{"compound": "AgAl", "space_group": "R-3m", "system": "(11-20) surface, 10.2 Å film", "method": "EAM (force field)", "surface energy per unit area [J m-2]": 1.13}
{"compound": "NaCl-type SnAs", "system": "(001) face, 17.1 Å thick film", "method": "MACE-MPA-0 (machine-learned potential)", "surface energy per unit area [J m-2]": 0.32}
{"compound": "HfZrN2", "space_group": "P-6m2", "system": "(11-20) surface, 6.3 Å film", "method": "WC", "remark": "doubtful: it includes the strain energy of another functional's geometry", "surface energy per unit area [J m-2]": 2.85}
{"compound": "AlInAsSb", "space_group": "R3m", "system": "(11-20) face, 4.4 Å thick film", "method": "PBE", "surface energy per unit area [J m-2]": 0.31}
{"compound": "NiAl2", "space_group": "Immm", "system": "(001) surface, 16.0 Å film", "method": "MACE-MPA-0 (machine-learned potential)", "surface energy per unit area [J m-2]": 1.27}
{"compound": "ScAlP2", "space_group": "P3m1", "system": "(11-20) surface, 4.0 Å film", "method": "PET-OMat-S (machine-learned potential)", "surface energy per unit area [J m-2]": 0.68}
{"compound": "FeB-type LaSi", "system": "(010) face, 7.9 Å thick film", "method": "PET-MAD-S 1.6 (machine-learned potential)", "surface energy per unit area [J m-2]": 0.99}
{"compound": "WTi", "space_group": "Cmmm", "system": "(010) face, 11.3 Å thick film", "method": "MACE-MPA-0 (machine-learned potential)", "surface energy per unit area [J m-2]": 2.22}
{"compound": "SnSeS", "space_group": "Imma", "system": "(110) face, 8.0 Å thick film", "method": "PBEsol", "surface energy per unit area [J m-2]": 0.33}
{"compound": "fcc Cu", "system": "(001) face, 3.6 Å thick film", "experimental value": "Cu (Fm-3m): mean surface energy 1.65 J/m² (solid-vapor)", "method": "PBE+D3(BJ)", "surface energy per unit area [J m-2]": 2.26}
{"compound": "Zn3MgO4", "space_group": "Cm", "system": "(010) face, 6.5 Å thick film", "method": "SevenNet-l3i5+D3(BJ) (machine-learned potential)", "surface energy per unit area [J m-2]": 1.30}
{"compound": "NbP", "space_group": "I4_1md", "system": "(110) face, 7.1 Å thick film", "method": "PBE", "surface energy per unit area [J m-2]": 2.18}
{"compound": "Ti2ZrN3", "space_group": "P-3m1", "system": "(10-10) face, 10.6 Å thick film", "method": "PET-OMat-S (machine-learned potential)", "surface energy per unit area [J m-2]": 2.39}
{"compound": "TiSiC2", "space_group": "P3m1", "system": "(11-20) surface, 4.9 Å film", "method": "r²SCAN", "remark": "doubtful: it includes the strain energy of another functional's geometry", "surface energy per unit area [J m-2]": 2.21}
{"compound": "PtCuAl4", "space_group": "I422", "system": "(100) surface, 12.3 Å film", "method": "SevenNet-0 (machine-learned potential)", "surface energy per unit area [J m-2]": 1.04}
{"compound": "AgAu6", "space_group": "C2/m", "system": "(001) face, 6.4 Å thick film", "method": "EAM (force field)", "surface energy per unit area [J m-2]": 1.29}
{"compound": "Ni2CoMn", "space_group": "Pmmm", "system": "(110) face, 8.3 Å thick film", "method": "PET-OMat-S (machine-learned potential)", "surface energy per unit area [J m-2]": 1.96}
{"compound": "GaIn2NAs2", "space_group": "Imm2", "system": "(100) face, 3.9 Å thick film", "method": "WC", "remark": "doubtful: it includes the strain energy of another functional's geometry", "surface energy per unit area [J m-2]": 0.42}
{"compound": "anatase IrO2", "space_group": "I41/amd", "system": "(110) surface, 5.5 Å film", "method": "LDA", "remark": "doubtful: it includes the strain energy of another functional's geometry", "surface energy per unit area [J m-2]": 2.02}
{"compound": "CrB4", "space_group": "Immm", "system": "(110) surface, 9.7 Å film", "method": "SevenNet-l3i5 (machine-learned potential)", "surface energy per unit area [J m-2]": 2.21}
{"compound": "AgSbTe2", "space_group": "R-3m", "system": "(11-20) face, 6.5 Å thick film", "method": "PET-OMAD-S (machine-learned potential)", "surface energy per unit area [J m-2]": 0.50}
{"compound": "GaZnAu", "space_group": "P-62m", "system": "(10-10) face, 18.8 Å thick film", "method": "SevenNet-0 (machine-learned potential)", "surface energy per unit area [J m-2]": 0.57}
{"compound": "double perovskite TiLa2MgO6", "system": "(010) face, 11.3 Å thick film", "method": "LDA", "remark": "doubtful: it includes the strain energy of another functional's geometry", "surface energy per unit area [J m-2]": 1.41}
{"compound": "SnNiCuAg", "space_group": "F-43m", "system": "(110) face, 8.9 Å thick film", "method": "PET-MAD-S 1.6 (machine-learned potential)", "surface energy per unit area [J m-2]": 0.94}
{"compound": "GaAl4As3Sb2", "space_group": "R3m", "system": "(11-20) surface, 4.2 Å film", "method": "PBE", "surface energy per unit area [J m-2]": 0.45}
{"compound": "Al2Ba3Si2", "space_group": "Immm", "system": "(100) face, 6.4 Å thick film", "method": "PBE", "remark": "doubtful: it includes the strain energy of another functional's geometry", "surface energy per unit area [J m-2]": 0.75}
{"compound": "AlInS3", "space_group": "R3c", "system": "(11-20) face, 9.5 Å thick film", "method": "LDA", "remark": "doubtful: it includes the strain energy of another functional's geometry", "surface energy per unit area [J m-2]": 0.72}
{"compound": "L12 Ag3Au", "space_group": "Pm-3m", "system": "(111) surface, 4.7 Å film", "method": "EAM (force field)", "surface energy per unit area [J m-2]": 0.93}
{"compound": "SbBN2", "space_group": "R3m", "system": "(11-20) face, 8.6 Å thick film", "method": "MACE-MPA-0 (machine-learned potential)", "remark": "doubtful: the cells may differ in a second way, such as a distortion that only some of them made, so their differences needn't come from the stated change", "surface energy per unit area [J m-2]": -2.82}
{"compound": "RhRuO4", "space_group": "P2_1/c", "system": "(001) face, 5.1 Å thick film", "method": "PBE", "surface energy per unit area [J m-2]": 1.21}
{"compound": "BaSeS3", "space_group": "P2_1/m", "system": "(001) face, 6.8 Å thick film", "method": "r2SCAN+D3(BJ)", "remark": "doubtful: it includes the strain energy of another functional's geometry", "surface energy per unit area [J m-2]": 0.30}
{"compound": "NbAlO4", "space_group": "P2_1", "system": "(100) face, 9.7 Å thick film", "method": "PBEsol", "surface energy per unit area [J m-2]": 1.25}